| compound | space group | functional | result |
|---|---|---|---|
| NaYPuCl6 | P-31c | r2SCAN+U | average Na Bader charge 0.89 e; average Y Bader charge 2.18 e; average Pu Bader charge 1.64 e; average Cl Bader charge -0.78 e |
| tetragonal LaRhPdIn2 | P4/nmm | r2SCAN | average La Bader charge 1.61 e; average Rh Bader charge -0.91 e; average Pd Bader charge -1.10 e; average In Bader charge 0.20 e |
| hexagonal ScRu2 | P6_3/mmc | r2SCAN | average Sc Bader charge 1.59 e; average Ru Bader charge -0.80 e |
| orthorhombic Y7Pd2Se2 | Imm2 | r2SCAN | average Y Bader charge 1.28 e; average Pd Bader charge -2.80 e; average Se Bader charge -1.67 e |